At the LAK on r2SCAN geometries level, AlSb (F-43m) with C on 6.25% of the Sb sites (1.1×10²¹ cm⁻³) (periodic array of neutral dopants, at the undoped r2SCAN+rVV10 lattice, no spin-orbit coupling) (remark: not checked against measurements) shows an E(lowest split CBM level, doped) − E$_{CBM}$(undoped) of -0.001 eV, a spectral weight of the lowest level of the split conduction band edge of 78 %, a conduction band edge shift ΔE$_{c}$ on doping (second-lowest split level) of 0.146 eV and a spectral weight of the second-lowest level of the split conduction band edge of 9 %. According to LAK on r2SCAN geometries, heavily carbon-doped AlAs (F-43m, 1.4×10²¹ dopant atoms/cm³ on 6.25% of the arsenic sites) (neutral dopants on a regular lattice, r2SCAN cell of the dopant-free crystal, SOC off) (remark: not checked against measurements) has an E(lowest split CBM level, doped) − E$_{CBM}$(undoped) of 0.011 eV, a spectral weight of the lowest level of the split conduction band edge of 66 %, a conduction band edge shift ΔE$_{c}$ on doping (second-lowest split level) of 0.145 eV and a spectral weight of the second-lowest level of the split conduction band edge of 27 %. At the DFT-r2SCAN level, the 4H polytype of SiC (P6₃mc) with magnesium substituted for 2.78% of its carbon atoms (1.3×10²¹ dopants per cm³) (periodic array of neutral dopants, site beside 4 Si (quasi-cubic), at the undoped r2SCAN lattice, site symmetry 1, no spin-orbit coupling) (remark: not checked against measurements; another form is close in energy, and other methods may prefer it) shows an E(lowest split CBM level, doped) − E$_{CBM}$(undoped) of -0.927 eV, a spectral weight of the lowest level of the split conduction band edge of 15 %, a conduction band edge shift ΔE$_{c}$ on doping (second-lowest split level) of -0.087 eV, a spectral weight of the second-lowest level of the split conduction band edge of 12 %, an energy shift upon doping of the third-lowest level of the split conduction band minimum of 0.027 eV and a percentage spectral weight of the third-lowest split CBM level of 44 %. According to TASK on r2SCAN geometries, the 4H polytype of SiC (P6₃mc) with cadmium substituted for 2.78% of its carbon atoms (1.3×10²¹ dopants per cm³) (periodic supercell, dopant charge state q = 0, h site next to 4 Si, undoped r2SCAN cell parameters, site point group 3m, SOC not included) (remark: not checked against measurements; another form is close in energy, and other methods may prefer it) has an E(lowest split CBM level, doped) − E$_{CBM}$(undoped) of -1.303 eV, a spectral weight of the lowest level of the split conduction band edge of 11 %, a conduction band edge shift ΔE$_{c}$ on doping (second-lowest split level) of 0.056 eV, a spectral weight of the second-lowest level of the split conduction band edge of 67 %, an energy shift upon doping of the third-lowest level of the split conduction band minimum of 0.278 eV and a percentage spectral weight of the third-lowest split CBM level of 14 %. At the LAK on r2SCAN+rVV10 geometries level, 2H-MoSe$_{2}$:O (P63/mmc, 6.25% Se-site substitution, [O] = 2.0×10²¹ cm⁻³) (neutral dopants periodically arranged in the layered bulk, cell fixed to the undoped r2SCAN+rVV10 one, spin-orbit interaction omitted) (remark: not checked against measurements) shows an E(lowest split CBM level, doped) − E$_{CBM}$(undoped) of 0.064 eV, a spectral weight of the lowest level of the split conduction band edge of 61 %, a conduction band edge shift ΔE$_{c}$ on doping (second-lowest split level) of 0.122 eV, a spectral weight of the second-lowest level of the split conduction band edge of 9 %, an energy shift upon doping of the third-lowest level of the split conduction band minimum of 0.242 eV and a percentage spectral weight of the third-lowest split CBM level of 17 %. According to TASK on r2SCAN+rVV10 geometries, 2H-MoTe$_{2}$:S (P63/mmc, 6.25% Te-site substitution, [S] = 1.6×10²¹ cm⁻³) (neutral dopants periodically arranged in the layered bulk, cell fixed to the undoped r2SCAN+rVV10 one, spin-orbit interaction omitted) (remark: not checked against measurements) has an E(lowest split CBM level, doped) − E$_{CBM}$(undoped) of -0.143 eV, a spectral weight of the lowest level of the split conduction band edge of 15 %, a conduction band edge shift ΔE$_{c}$ on doping (second-lowest split level) of 0.074 eV and a spectral weight of the second-lowest level of the split conduction band edge of 79 %. At the HSE06 on r2SCAN geometries level, crystalline InGaZnO$_{4}$ (R3m) at a substitutional P doping level of 1.4×10²¹/cm³ (Zn-site fraction 11.1%) (non-SOC calculation, crystal with distinct Ga and Zn layers, ordered array of charge-neutral dopants, local symmetry C$_{s}$, undoped lattice constants from r2SCAN) (remark: not checked against measurements; the host is distorted throughout the cell; another form is close in energy, and other methods may prefer it) shows an E(lowest split CBM level, doped) − E$_{CBM}$(undoped) of -1.585 eV, a spectral weight of the lowest level of the split conduction band edge of 21 %, a conduction band edge shift ΔE$_{c}$ on doping (second-lowest split level) of 0.107 eV and a spectral weight of the second-lowest level of the split conduction band edge of 74 %. At the DFT-r2SCAN level, diamond (Fd-3m) with Sb on 0.781% of the C sites (1.4×10²¹ cm⁻³) (periodic array of neutral dopants, at the undoped r2SCAN lattice, no spin-orbit coupling) (remark: not checked against measurements) shows an E(lowest split CBM level, doped) − E$_{CBM}$(undoped) of -0.182 eV, a spectral weight of the lowest level of the split conduction band edge of 50 %, a conduction band edge shift ΔE$_{c}$ on doping (second-lowest split level) of -0.041 eV and a spectral weight of the second-lowest level of the split conduction band edge of 46 %. At the DFT-r2SCAN level, crystalline InGaZnO$_{4}$ (R3m) at a substitutional As doping level of 1.4×10²¹/cm³ (Ga-site fraction 11.1%) (non-SOC calculation, crystal with distinct Ga and Zn layers, ordered array of charge-neutral dopants, local symmetry C$_{s}$, undoped lattice constants from r2SCAN) (remark: not checked against measurements; another form is close in energy, and other methods may prefer it; the conduction band edge is ill-defined) shows an E(lowest split CBM level, doped) − E$_{CBM}$(undoped) of -0.981 eV, a spectral weight of the lowest level of the split conduction band edge of 47 %, a conduction band edge shift ΔE$_{c}$ on doping (second-lowest split level) of 0.651 eV and a spectral weight of the second-lowest level of the split conduction band edge of 52 %. According to LAK on r2SCAN geometries, Pb-substituted GaAs (F-43m, 1.56% Pb occupancy on the Ga site, 3.4×10²⁰ cm⁻³) (neutral dopants on a regular lattice, r2SCAN cell of the dopant-free crystal, SOC off) (remark: not checked against measurements; its carriers are neither clearly free nor bound; the conduction band edge is ill-defined) has a spin-down (minority) shift on doping of the lowest branch of the split conduction band edge of -0.141 eV, a minority-spin spectral weight of the lowest CBM sublevel of 39 %, a doping-induced shift of the second-lowest level of the split conduction band edge (minority spin) of 0.041 eV and a spectral weight of the second-lowest CBM-derived level (minority spin) of 59 %. According to DFT-r2SCAN, Te-substituted AlAs (F-43m, 1.56% Te occupancy on the As site, 3.4×10²⁰ cm⁻³) (neutral dopants on a regular lattice, r2SCAN cell of the dopant-free crystal, SOC off) (remark: not checked against measurements) has an E(lowest split CBM level, doped) − E$_{CBM}$(undoped) of -0.089 eV, a spectral weight of the lowest level of the split conduction band edge of 33 %, a conduction band edge shift ΔE$_{c}$ on doping (second-lowest split level) of 0.000 eV and a spectral weight of the second-lowest level of the split conduction band edge of 67 %. At the LAK on r2SCAN geometries level, crystalline InGaZnO$_{4}$ (R3m) at a substitutional As doping level of 1.4×10²¹/cm³ (Zn-site fraction 11.1%) (layer-segregated Ga–Zn crystal, periodic neutral dopants, host r2SCAN lattice, Wyckoff site symmetry 1, SOC off) (remark: not checked against measurements; another form is close in energy, and other methods may prefer it) shows an E(lowest split CBM level, doped) − E$_{CBM}$(undoped) of -1.318 eV, a spectral weight of the lowest level of the split conduction band edge of 20 %, a conduction band edge shift ΔE$_{c}$ on doping (second-lowest split level) of 0.257 eV and a spectral weight of the second-lowest level of the split conduction band edge of 76 %.